Simulation summary

Task: estimate the r²SCAN+U shifted to the HSE06 gap result for HfVF6 (space group C2/m).
Answer: refractive index extrapolated to infinite wavelength 1.48, optical permittivity ε_opt 2.20, real part of the complex refractive index at 589 nm 1.51, long-wavelength Δn 0.005, 589 nm birefringence 0.007 and Abbe number (νd) 28

Q: What does r²SCAN+U shifted to the HSE06 gap give for LiLa2CrO6 (space group P-1)?
A: The refractive index extrapolated to infinite wavelength is 2.00, the optical permittivity ε_opt is 3.99, the real part of the complex refractive index at 589 nm is 2.08, the long-wavelength Δn is 0.106, the 589 nm birefringence is 0.194 and the photon energy hν at the 1 per micron onset of direct absorption is 2.32 eV.

Q: What does r²SCAN+rVV10 shifted to the HSE06 gap give for K2Ba3Cu2Sb2S10 (space group C2/m, #12)?
A: The refractive index extrapolated to infinite wavelength is 2.40, the optical permittivity ε_opt is 5.76, the real part of the complex refractive index at 589 nm is 2.61, the long-wavelength Δn is 0.258, the 589 nm birefringence is 0.313 and the photon energy hν at the 1 per micron onset of direct absorption is 2.33 eV.

Task: estimate the r²SCAN shifted to the HSE06 gap result for Nd3NiGaSe7 (space group P63, #173).
Answer: refractive index extrapolated to infinite wavelength 2.70, optical permittivity ε_opt 7.31, real part of the complex refractive index at 589 nm 2.97, long-wavelength Δn 0.034, 589 nm birefringence 0.096 and photon energy hν at the 1 per micron onset of direct absorption 2.40 eV

Q: What does r²SCAN shifted to the HSE06 gap give for calcium pyroselenite (space group Pbca, #61)?
A: The refractive index extrapolated to infinite wavelength is 1.85, the optical permittivity ε_opt is 3.41, the real part of the complex refractive index at 589 nm is 1.88, the long-wavelength Δn is 0.122, the 589 nm birefringence is 0.134 and the Abbe number (νd) is 34.

Q: What does r²SCAN shifted to the HSE06 gap give for KTlSeO4 (space group Cmcm, #63)?
A: The refractive index extrapolated to infinite wavelength is 1.78, the optical permittivity ε_opt is 3.17, the real part of the complex refractive index at 589 nm is 1.82, the long-wavelength Δn is 0.040, the 589 nm birefringence is 0.044 and the Abbe number (νd) is 31.

Q: What does r²SCAN shifted to the HSE06 gap give for PdP2O6 (space group Pmna, #53)?
A: The refractive index extrapolated to infinite wavelength is 1.70, the optical permittivity ε_opt is 2.87, the real part of the complex refractive index at 589 nm is 1.72, the long-wavelength Δn is 0.110, the 589 nm birefringence is 0.122 and the Abbe number (νd) is 44.

Q: What does r²SCAN+rVV10 shifted to the HSE06 gap give for K3Sc3HfSe8 (space group R-3m, #166)?
A: The refractive index extrapolated to infinite wavelength is 2.47, the optical permittivity ε_opt is 6.08, the real part of the complex refractive index at 589 nm is 2.75, the long-wavelength Δn is 0.251, the 589 nm birefringence is 0.442 and the photon energy hν at the 1 per micron onset of direct absorption is 2.73 eV.

Q: What does r²SCAN shifted to the HSE06 gap give for Tl2BiU3O12 (space group R-3m)?
A: The refractive index extrapolated to infinite wavelength is 2.24, the optical permittivity ε_opt is 5.01, the real part of the complex refractive index at 589 nm is 3.02, the long-wavelength Δn is 0.237, the 589 nm birefringence is 1.559 and the photon energy hν at the 1 per micron onset of direct absorption is 2.04 eV.

Task: estimate the r²SCAN+rVV10 shifted to the HSE06 gap result for Ba2CeThP4 (space group P2/m, #10).
Answer: refractive index extrapolated to infinite wavelength 3.56, optical permittivity ε_opt 12.6, real part of the complex refractive index at 589 nm 2.83, long-wavelength Δn 0.301, 589 nm birefringence 0.129 and photon energy hν at the 1 per micron onset of direct absorption 0.98 eV

Task: estimate the r²SCAN shifted to the HSE06 gap result for SrPdF6 (space group R-3, #148).
Answer: refractive index extrapolated to infinite wavelength 1.76, optical permittivity ε_opt 3.08, real part of the complex refractive index at 589 nm 1.79, long-wavelength Δn 0.098, 589 nm birefringence 0.107 and Abbe number (νd) 29

Task: estimate the r²SCAN+rVV10 shifted to the HSE06 gap result for RbPbP (space group P3m1, #156).
Answer: refractive index extrapolated to infinite wavelength 3.09, optical permittivity ε_opt 9.54, real part of the complex refractive index at 589 nm 3.50, long-wavelength Δn 0.362, 589 nm birefringence 1.062 and photon energy hν at the 1 per micron onset of direct absorption 0.99 eV